DFT results

Q: What does GGA-PBE give for SrCaCo4As4 in C2/m?
A: The electronic density of states near the Fermi level (within about 0.2 eV) is 0.668 states/eV per atom, the spin polarisation near the Fermi level is 21.93 % and the largest atomic spin magnetic moment is 0.602 μB.

Task: estimate the MACE-MPA-0 (machine-learned potential) result for NiCuAl₂ in P4mm, No. 99.
Answer: cell volume per atom 13.0 Å³/atom

In experiments on BeTe (zinc blende, F-43m), the band gap is 2.8 eV (300 K, indirect, optical reflection).
Q: What does HSE06@PBE give for wurtzite BeTe in P63mc?
A: The calculated E_gap is 2.83 eV.

Q: What does GGA-PBE give for Ta₂W₃VC₆ in Cm, No. 8?
A: The calculated E_gap is 0.00 eV.

Q: What does Stillinger-Weber (force field) give for Cd₂HgS₂Se in P3m1, No. 156 (remark: without LO-TO splitting)?
A: The top zone-centre optical mode is 366 cm-1.

Q: What does PET-OMat-S (machine-learned potential) give for TiMoN₂ in P6̄, No. 174?
A: The cell volume per atom is 10.6 Å³/atom.

Q: What does GGA-PBE give for HfSnSi₂O₈ in I4̄m2, No. 119?
A: The cell volume per atom is 11.1 Å³/atom.

As measured, unstrained NaI (Fm-3m) has a band gap of 5.9 eV.
Task: estimate the GW (G0W0 from LDA) result for NaI in Fm3̄m, No. 225 (+2.4% biaxial strain parallel to (110), zero out-of-plane strain).
Answer: calculated smallest direct gap 5.498 eV

Task: estimate the GGA-PBEsol result for Li₂TaNbO₆ in R3, No. 146 (under uniaxial strain of -2% in the [0001] direction).
Answer: hole eff. mass (directional harmonic avg.) 2.442 m₀, strain-induced change in total energy 2.910 meV atom⁻¹ and uniaxial tensile stress (negative in compression) -4.244 GPa

Task: estimate the GGA-PBEsol result for Hf2NbN3 in Immm.
Answer: density 12.31 g/cc, average distance from each atom to its closest neighbor 2.211 Å, lattice parameter along the a axis 3.151 Å, lattice parameter b 4.439 Å, cell parameter along the c axis 9.489 Å and mean Hf-site bond distance (CN = 6) 2.216 Å

Task: estimate the MS2 result for a two-dimensional (2D) nanosheet of Zr₃SeS₅.
Answer: E_vac − E_VBM 6.52 eV

Task: estimate the GGA-PBE result for LaPtCdCu in F4̄3m, No. 216.
Answer: cell volume per atom 21.2 Å³/atom

Task: estimate the GGA-PBE result for ordered In₀.₅Ga₀.₅N in P3m1, No. 156 (at a pressure of 6 GPa).
Answer: cell volume per atom 13.4 Å³/atom

Q: What does PBE+U give for AgMnOF3 in P21?
A: The largest atomic spin magnetic moment is 3.480 μB.

Q: What does r²SCAN give for Si₃GeSn₂ in Imm2, No. 44 (biaxially strained by +2% in the (001) plane)?
A: The strain-induced change in total energy is 7.306 meV atom⁻¹ and the average in-plane normal stress (+ tensile, − compressive) is 2.334 GPa.

Task: estimate the GGA-PBE result for BaSrCu₂O₄ in Amm2, No. 38.
Answer: cell volume per atom 16.0 Å³/atom

Task: estimate the r²SCAN result for a two-dimensional (2D) nanosheet of P.
Answer: E_vac − E_VBM 6.40 eV

Task: estimate the GGA-PBEsol result for In₂Ga₂P₃As in R3m, No. 160 (biaxially strained by -1.5% in the (0001) plane).
Answer: cell volume per atom 22.8 Å³/atom

Task: estimate the PET-OMAD-S (machine-learned potential) result for Pt₂PdSi in Pmc2₁, No. 26 (remark: doubtful: the cell's symmetry or starting geometry may have kept it from a lower structure).
Answer: cell volume per atom 14.6 Å³/atom

Task: estimate the r²SCAN result for TaNb₂W₄Al in P4/mmm, No. 123 (biaxially strained by +1.2% in the (110) plane).
Answer: lattice parameter along the a axis 4.571 Å, cell parameter along the c axis 6.430 Å, density 13.96 g/cc, average distance from each atom to its closest neighbor 2.783 Å, distance from aluminum to the closest atom in its first coordination shell 2.816 Å and longest Al–neighbour distance in the first coordination sphere 2.816 Å

Q: What does PBE0 give for Cs₂RbInF₆ in Fm3̄m, No. 225?
A: The calculated smallest direct gap is 8.716 eV.

Task: estimate the GGA-PBE result for NbW in R3̄m, No. 166.
Answer: electronic density of states near the Fermi level (within about 0.2 eV) 1.120 states/eV per atom

Task: estimate the GGA-PBEsol result for a two-dimensional (2D) nanosheet of AsGaSe₂Te (under an in-plane biaxial strain of +1.5%).
Answer: average distance from each atom to its closest neighbor 2.624 Å, thickness between the outermost atoms 6.298 Å, distance from gallium to the closest atom in its first coordination shell 2.591 Å and longest Ga–neighbour distance in the first coordination sphere 2.780 Å

Q: What does GLLB-SC give for a sheet of As2Te3?
A: The average electron effective mass is 0.12 m₀.